Mg4SSe3 (space group Pmn21); DFT (PBEsol); volume: 25.2 Å³ per atom
cubic Cd3GeTe4 (space group Pm-3m, No. 221); DFT (r2SCAN); volume: 27.8 Å³ per atom
tetragonal V2MoSi2 (space group P4/mbm, No. 127), on the lattice of Ta2MoSi2; DFT (PBEsol); bulk modulus: 120 GPa
NbS2, sheet, +2% uniaxial strain in its plane, at right angles to a shortest lattice vector, other dimensions held; DFT (PBEsol); lowest optical phonon at the zone centre (negative if imaginary): 224.2 cm⁻¹
Sc6In2N (space group Fm-3m), +1.5% biaxial strain in the (111) plane; PET-OMat-S (machine-learned potential); energy relative to the unstrained cell: 4.915 meV/atom; mean in-plane stress, positive in tension: 2.475 GPa
Ca2OS (space group I-42d); PET-MAD-S 1.6 (machine-learned potential); volume: 20.4 Å³ per atom
monoclinic AlNi2Cu5 (space group C2/m, No. 12); MACE-MPA-0 (machine-learned potential); volume: 11.8 Å³ per atom
tetragonal CdPbTe2 (space group P4/mmm, No. 123); PET-OMAD-S (machine-learned potential); elastic constant C44: 11.24 GPa; Poisson's ratio (Hill average): 0.299; longitudinal speed of sound in a polycrystal: 3.043 km/s; transverse speed of sound in a polycrystal: 1.628 km/s; elastic Debye temperature: 173.6 K